Calculated properties

Formula & System & Method & Remark & Harmonic frequency [cm⁻¹] \\
\hline
hydroxylated α-cristobalite SiO2(101) (single silanols, 4.9 OH/nm²) & band of the Si-Si stretch of Si bonded to three Cl and Si (mixed with the symmetric Si-Cl stretch of Cl bonded to Si; one mode per cell) at the reacting site after the step O-SiMe3* + Si2Cl6 → O-Si(SiCl3)Cl2* + SiMe3Cl (earlier: SiMe3(NMe2) binds at O-H and loses NMe2 as HNMe2; SiCl3 = trichlorosilyl), 1.6 nm² cell & rev-vdW-DF2 & such values missed their lab check in r2SCAN+rVV10; the product may have lower forms & 599 \\